low-density a-InGaZnO4 model with ρ = 5.53 g·cm⁻³, Ga atom (bonded to 4 O at 1.83 to 1.93 Å), pristine structure from quench run 3 by r2SCAN with semicore states (remark: such values missed their lab check; a learned potential made the glass; the sign means little, as η is near 1) -> nuclear quadrupole coupling constant C_Q of ⁷¹Ga -17.4 MHz